We ran PET-OMat-S (machine-learned potential) on Al4 As3 Ga2 N3 (P3m1) and found that its Hill-averaged shear modulus G$_{H}$ is 21.73 GPa, its polycrystalline Young's modulus (Hill) is 60.35 GPa, its elastic stiffness constant C$_{11}$ is 120.6 GPa, its elastic stiffness constant C$_{12}$ is 58.34 GPa, its elastic stiffness constant C$_{13}$ is 71.55 GPa and its elastic stiffness constant C$_{33}$ is 198.4 GPa.